Simulation summary

Task: estimate the PBEsol result for the Nb1 O4 Rh1(100) surface (space group I41md, no. 109) (film 10.1 angstroms in thickness).
Answer: surface energy γ 1.10 J/m^2